| compound | symmetry | system | method | remark | result |
|---|---|---|---|---|---|
| fluorite-type In2Au | - | - | WC | doubtful | density of electronic states g(E) within roughly 0.4 eV on either side of the Fermi level 0.316 states/eV per atom |
| Au3RhCa4 | R-3m, no. 166 | (10-10) slab, slab thickness = 7.2 Å | DFT (PBEsol) | - | workfunction 2.93 eV |
| LaO3 | Cmcm, no. 63 | (001) slab, slab thickness = 8.3 Å | DFT (PBEsol) | - | specific surface energy 0.60 J/m2 |
| YAgS2 | P2/m | - | DFT (PBEsol) | without LO-TO splitting | highest optical phonon frequency at Γ 316 cm-1 |
| Hg5S3Se2 | C2, no. 5 | (100) slab, slab thickness = 4.7 Å | WC | doubtful: it includes the strain energy of another functional's geometry | specific surface energy 0.38 J/m2 |
| CdCoC2O6 | R-3 | neutral C-on-Cd antisite, 40-atom cell | r2SCAN+rVV10 | - | net μ_spin per cell 12 Bohr magnetons; maximum local spin moment 2.644 Bohr magnetons |
| AlTlAg2S4 | I-4, no. 82 | - | DFT (PBEsol) | - | volume 22.7 Å3/atom |
| CsCaBr3 | Cmcm | (100) surface, 6.4 Å film | DFT (PBEsol) | - | CBM depth below vacuum 1.62 eV |